Calculated properties

Calculations on Zr9In2Sn (P4/mmm) with DFT-r2SCAN yield a number of electrons in occupied 5s states per Sn atom of 1.3, an occupied Sn 5s band center relative to the Fermi level of -8.30 eV, a number of electrons in occupied 5p states per Sn atom of 3.0 and an occupied Sn 5p band center relative to the Fermi level of -3.12 eV.
Calculations on Y3NiZn3 (Imm2) with DFT-r2SCAN yield a number of electrons in occupied 4d states per Y atom of 2.4, an occupied Y 4d band center relative to the Fermi level of -1.73 eV, a number of electrons in occupied 3d states per Ni atom of 8.9, an occupied Ni 3d band center relative to the Fermi level of -1.88 eV, a number of electrons in occupied 3d states per Zn atom of 9.9 and an occupied Zn 3d band center relative to the Fermi level of -7.29 eV.
Calculations on YNiGa3 (Pnma) with DFT-r2SCAN yield a number of electrons in occupied 4p states per Ga atom of 2.2 and an occupied Ga 4p band center relative to the Fermi level of -3.39 eV.
With r²SCAN+U+rVV10, we obtain for Cu2AsF6 (C2/c) a number of electrons in occupied 3d states per Cu atom of 9.5, an occupied Cu 3d band center relative to the Fermi level of -2.98 eV, a number of electrons in occupied 4s states per As atom of 1.5, an occupied As 4s band center relative to the Fermi level of -9.16 eV, a number of electrons in occupied 4p states per As atom of 1.4 and an occupied As 4p band center relative to the Fermi level of -7.04 eV.
Calculations on LaIrGe (P63/mmc) with DFT-r2SCAN yield a number of electrons in occupied 4s states per Ge atom of 1.4, an occupied Ge 4s band center relative to the Fermi level of -9.12 eV, a number of electrons in occupied 4p states per Ge atom of 2.8 and an occupied Ge 4p band center relative to the Fermi level of -3.19 eV.
With r²SCAN+rVV10, we obtain for C13H16N4O3 (P-1) a number of electrons in occupied 2p states per N atom of 3.6 and a VBM-referenced center of mass of the occupied N 2p partial DOS of -4.64 eV.
Calculations on ZrTi2Ga5 (I4/mmm) with DFT-r2SCAN yield a number of electrons in occupied 4d states per Zr atom of 3.3, an occupied Zr 4d band center relative to the Fermi level of -2.56 eV, a number of electrons in occupied 3d states per Ti atom of 3.0, an occupied Ti 3d band center relative to the Fermi level of -1.54 eV, a number of electrons in occupied 4s states per Ga atom of 1.1 and an occupied Ga 4s band center relative to the Fermi level of -6.79 eV.
With r²SCAN+rVV10, we obtain for Ba2PdAg3Bi4 (P-4m2) a number of electrons in occupied 5p states per Ba atom of 6.0, an occupied Ba 5p band center relative to the Fermi level of -13.96 eV, a number of electrons in occupied 4d states per Pd atom of 9.5, an occupied Pd 4d band center relative to the Fermi level of -2.55 eV, a number of electrons in occupied 4d states per Ag atom of 9.8 and an occupied Ag 4d band center relative to the Fermi level of -5.10 eV.